Computed values

3C-SiC in F-43m, O on C's site next to a vacancy of Si, 3C polytype, charge 0, spin 1, about C3v symmetry, nucleus: C with 4 Si at 1.88 to 1.91 Å, 2.98 Å from the atom with the most spin, mean of 6 alike
functional: r2SCAN on HSE06 geometries
remark: in a test radical the isotropic part was over 25% off the all-electron value
¹³C Fermi contact term a: 7.56 MHz
dipolar part of the ¹³C hyperfine interaction, (A∥ − A$_{iso}$)/2: 1.81 MHz